First-principles data

O vacancy with added H and Cl near the interface of Si4O5N2 on Si(001), in the amorphous Si<sub>4</sub>O<sub>5</sub>N<sub>2</sub>, 0.3 Å away from interface 1 by HSE (remark: one site in one model; this method missed its lab check) -> isotropic 29Si hyperfine splitting constant of the atom bearing the most spin density, in the +1 charge state -345.2 MHz